DFT results

Formula  Symmetry  System  measured  Theory  Result
V2OF5  P1  -  -  r2SCAN+rVV10  largest atomic moment 1.32 μB; magnetisation 0.37 T; lead of parallel spins over the best other order 5 meV per magnetic atom
Al2SiCN2  R3m  -  -  r2SCAN  net moment 0.00 μB/atom
NaVF3  Pnma  -  -  HSE06  mean altermagnetic splitting in HSE06 0.001 eV
rutile iron difluoride  P42/mnm  double counting: following, kelvin: 600  -  PBEsol+DMFT at 600 K, paramagnetic  paramagnet's gap by DMFT 4.9 eV; paramagnet's largest lasting local moment along one axis by DMFT 3.9 μB; largest instantaneous local moment along one axis by DMFT 3.93 μB
BeAl2GeO6  P21  -  -  r2SCAN  shear modulus 150 GPa; Young's modulus 371 GPa
NbBr4 (niobium(IV) bromide)  C2/m  -  NbBr4 (phase not stated): density = 4.72 g/cm³  PBE+D3  density 4.77 g/cm³
orthorhombic dibarium silicate  Pnma  -  -  an optimally tuned hybrid (PBE-based, with a spin-orbit correction)  calculated excess of the least direct gap over the band gap, by the optimally tuned hybrid 0.00 eV
LaBiMn2O6  R32  double counting: following, kelvin: 600  -  PBEsol+DMFT at 600 K, paramagnetic  paramagnet's gap by DMFT 0.0 eV; paramagnet's largest lasting local moment along one axis by DMFT 3.9 μB; largest instantaneous local moment along one axis by DMFT 3.99 μB